1. CdZn5O6 (P3m1): r2SCAN (remark: without LO-TO splitting) highest phonon wavenumber at q = 0 (without LO–TO splitting) 579 cm⁻¹
2. In3Ga3Sb2P4 (Cm): r2SCAN ΔH$_{f}$ -0.30 eV per atom
3. LiNa$_{5}$O$_{6}$ (No. 155): AM05 one-third of the trace of the high-frequency dielectric tensor 2.605, isotropically averaged refractive index n(λ → ∞) 1.614, signed birefringence (n$_{ε}$ − n$_{ω}$) 0.170
4. HgPbS (No. 156), in the HgSnS lattice: LDA mean density of states in a window of roughly ±0.2 eV centred on E$_{F}$ 0.238 states/eV per atom, average electron speed at the Fermi level 8.173 10⁵ m/s
5. double perovskite Ba$_{2}$CdO$_{6}$W (No. 225): PBEsol static dielectric constant κ 42.7
6. HgNa$_{2}$S$_{2}$Se$_{2}$Sn (No. 5): DD-RSH-CAM calculated energy band gap 2.90 eV
7. BrIPb (No. 11), -1% biaxial strain parallel to (100): r2SCAN+rVV10 (remark: without LO-TO splitting) highest phonon wavenumber at q = 0 (without LO–TO splitting) 125 cm⁻¹
8. Ti2NSb (P63/mmc): PET-OMat-S (machine-learned potential) ΔH$_{f}$ -1.06 eV per atom